Formula  Symmetry  Method  ΔE_f [eV atom⁻¹]
NbCoLaCaO6  Pc  r²SCAN+U  -3.0
Zn2CoTa2O8  C2/c  HSE  -2.3